Calculated properties

crystal	theory	remark	energy of the proposed path's top above the separately adsorbed reactants [eV]
surface reaction Al(CH3)2Cl(ads) + RhF6(ads) → Al(CH3)2ClF(ads) + RhF5(ads) on Al/Rh-terminated RhAl(110)	optB88-vdW//rev-vdW-DF2	the same calculation in rev-vdW-DF2 missed its lab check; no saddle, as the path falls straight to the products; further bonds break past the saddle; the top lies below the separated reactants or products	-1.44